* SiH2Cl2 adsorbed on Si-terminated IrSi(011) (axes b < a < c) precovered with 19.1 Ir per nm², 1.57 nm² surface supercell: optB88-vdW//rev-vdW-DF2 (remark: the same calculation in rev-vdW-DF2 missed its lab check on clean surfaces; the surface itself rearranges; it may split as it lands) adsorption energy (negative if bound) -0.76 eV
* Mo (Im-3m, cubic), randomly distributed Rh_Mo substitutional defects, mean over directions with stationary atoms, 12.0 defects for every 100 sites of the host lattice: PBEsol + Kubo-Greenwood residual resistivity 44.9 μΩ cm, residual resistivity per defect concentration 3.7 μΩ cm per % of sites